SrMoF6 (P312), -0.8% biaxial strain in the (11-20) plane by r²SCAN (remark: without LO-TO splitting) => highest Γ-point phonon frequency 616 cm^-1
NaSrZnBi (F-43m, #216), fixed NaSrHgBi cell by vdW-DF2 (remark: without LO-TO splitting) => highest Γ-point phonon frequency 103 cm^-1
CaPbSO6 (P312, #149) by GGA-PBEsol (remark: without LO-TO splitting) => highest Γ-point phonon frequency 695 cm^-1
K3TeF (Pm-3m, #221) by r²SCAN (remark: without LO-TO splitting) => highest Γ-point phonon frequency 221 cm^-1
Cs5K3S2Se2 (Cm, #8), +2.4% strain along the [100] axis, no transverse cell relaxation by r²SCAN (remark: without LO-TO splitting) => highest Γ-point phonon frequency 170 cm^-1
CsLi2TeI (I4mm, #107) by GGA-PBEsol (remark: without LO-TO splitting) => highest Γ-point phonon frequency 348 cm^-1
RhSn2 (I4/mcm, #140), under biaxial strain of +2% in the (110) plane by HSE06 (remark: without LO-TO splitting) => highest Γ-point phonon frequency 217 cm^-1
TiNbC2 (Pmm2, #25), fixed WNbC2 cell by GGA-PBEsol (remark: without LO-TO splitting) => highest Γ-point phonon frequency 578 cm^-1
W3MoTe8 (P-6m2) by r2SCAN+rVV10 (remark: without LO-TO splitting) => highest Γ-point phonon frequency 293 cm^-1
CuNiSn4 (R-3m, #166) by r²SCAN (remark: without LO-TO splitting) => highest Γ-point phonon frequency 159 cm^-1
MgAgZn (I4mm, #107) by GGA-PBEsol (remark: without LO-TO splitting) => highest Γ-point phonon frequency 254 cm^-1
WPt2 (Immm, #71), under biaxial strain of +3% in the (001) plane by EAM (force field) (remark: without LO-TO splitting) => highest Γ-point phonon frequency 141 cm^-1